Calculated properties

Crystal, Symmetry, Theory, Bulk modulus [GPa]
W3Te2Se4, C2/c, r²SCAN+rVV10, 45
SrCa3Zr16C12N8, R-3m, r2SCAN, 203